Calculated properties

compound; case; functional; remark; Gibbs energy of activation at 25 °C taken as the largest increase from the reactants or any preceding minimum [kJ mol⁻¹]; log10 of the Eyring rate constant per bond (s⁻¹) at 25 °C and 1 M etchant
Si–O bond cleavage in the silicon oxynitride cluster model Si(NH₂)₂(OH)-OSiH₃ by F⁻ in aqueous solution; microsolvated by 3 extra waters, 1 mol/L etchant, associative route; ωB97M-V/C-PCM//B3LYP-D4; this method missed its lab check; 65.3; 1.4
In-O bond breaking by H₃PO₄(aq) in In₂O₃ modeled as an In(OH)₂(H₂O)-OIn(OH)₂(H₂O) cluster; explicit solvation by 3 further H2O, 1 mol dm⁻³ etchant, mechanism in which the metal first coordinates the new ligand; PBE0-D3(BJ)/SMD//B3LYP-D4; "this method missed its lab check; the metal has fewer neighbors than in many solids, so may react far more easily than its film; the metal may hold too few waters; ωB97M-V's barriers on metals are below measured ones; forms with a further bridge, which can be much lower, were left out"; 28.5; 7.8
Si-O bond breaking by HF(aq) in SiO₂ modeled as a Si(OH)₂F-OSi(OH)₃ cluster; microsolvated by 3 extra waters, 1 mol/L etchant, associative route; ωB97M-V/C-PCM//B3LYP-D4; this method missed its lab check; 40.2; 5.8
Si–Si oxidation reaction between the HO₂⁻ anion and the Si(SiH₃)₂(OH)–SiH₃ molecular cluster model of silicon in water; multistep oxidation pathway, [etchant] = 1 M, without additional explicit water; LC-ωPBE-D3(BJ)/SMD//B3LYP-D4; "this method missed its lab check; with so few waters the separated reactants lie too high, so the etchant seems too reactive"; 44.7; 5.0